Calculated properties

CoSbS [P2_13] by Meep, on r2SCAN+rVV10 with the gap of HSE06 => wire-grid extinction ratio at 248 nm 34.7 dB, wire-grid transmittance at 248 nm 46 %
BaHfS3 [P63/mmc], gap: own, wavelength: 248, period: 100, width: 30, height: 150 by Meep, on r2SCAN => wire-grid extinction ratio at 248 nm 32.0 dB, wire-grid transmittance at 248 nm 45 %